Simulation summary

PBEsol run on Al₆CuCoPt₄ (I4/mmm) (remark: doubtful: the cell and its end members may not have kept one structure) finished: mixing enthalpy with respect to P4/mmm Pt₂CoAl₃ and P4/mmm Pt₂CuAl₃ = 3.765 meV per atom